Calculated properties

Calculations on NbN (niobium nitride) [Fm-3m] (uniaxial tension along [111] superimposed on a constant hydrostatic tensile stress of 2 GPa, other stress components relaxed, stress and strain relative to the hydrostatic state) with r2SCAN meta-GGA (remark: in r2SCAN the structure is unstable, or nearly so, even before it's strained) yield a shortest interatomic distance d(Nb–N) at the highest stress for pairs that were neighbours before straining of 2.52 angstrom and a maximum Nb–N bond length at peak stress (bonds as defined in the unstrained crystal) of 2.52 angstrom.